DFT results

WMo3Se8 (space group P-6m2) / rev-vdW-DF2 / directionally averaged hole effective mass (harmonic mean): 1.028 m0
V4IrNi3 (space group R-3m, No. 166) / r2SCAN (remark: doubtful) / magnetic moment per atom: 0.31 μB/atom
Cu2CoAl4 (space group P4/mmm) / r2SCAN / bulk modulus B0: 134 GPa
LaNi2Sb2 (space group I4/mmm, No. 139) / PBEsol+DMFT / maximum dynamically screened moment of a d shell in the paramagnetic state: 0.018 μ_B / max. instantaneous d moment: 0.921 μ_B / effective mass enhancement: 1.161